First-principles data

- V_Se–Cl_Se vacancy–substitution complex, coplanar, in isolated monolayer 2H-MoSe$_2$: r2SCAN+rVV10 most stable charge state for E$_F$ at midgap 0.00 e
- substitutional Sc on the S site in freestanding 2H-MoS$_2$ monolayer: HSE06 most stable charge state for E$_F$ at midgap 0.00 e, most positive thermodynamically stable charge 1 e, lower end of the range of stable charges -1 e
- Nb interstitial within a freestanding 2H-WS$_2$ monolayer: r2SCAN+rVV10 most stable charge state for E$_F$ at midgap 0.00 e
- interstitial H inside the layer in free-standing monolayer 1T-PtS2: r2SCAN+rVV10 most stable charge state for E$_F$ at midgap 0.00 e